Calculated properties

* transition state of the gas-phase protolysis Ta(N(CH3)2)5 + CH3OH → Ta(N(CH3)2)4(CH3O) + HN(CH3)2, reaction path with 2S+1 = 1: ωB97X-D3(BJ) length of the Ta-N bond being cleaved 2.23 angstrom, Ta-N Mayer bond order (breaking bond) 0.64, length of the H-O bond being cleaved 1.11 angstrom, H-O Mayer bond order (breaking bond) 0.60, Ta-O distance (forming bond) 2.29 angstrom, Mayer bond order of the forming Ta-O bond 0.46